Calculated properties

MACE-MPA-0 (machine-learned potential) gives SrTeO4 (R-3m) (remark: doubtful: the cell is unstable against strain in DFT) an elastic constant C44 of 76.58 GPa, a Poisson's ratio (Hill) of 0.348, an isotropic aggregate VP of 5.404 km s⁻¹, a transverse acoustic velocity vT in polycrystalline form of 2.607 km s⁻¹ and a Debye temperature (elastic) of 366.6 K. r2SCAN predicts that Lu5ScBi3Te3 (Cm) has a theoretical VBM–CBM gap of 0.00 eV.